Within DFT-r2SCAN, Mn3Cr2H5 [P4/m] is found to have a density of 6.43 g cm⁻³, a cohesive energy of 2.84 eV/atom and a DOS at EF of 0.32 per eV per atom.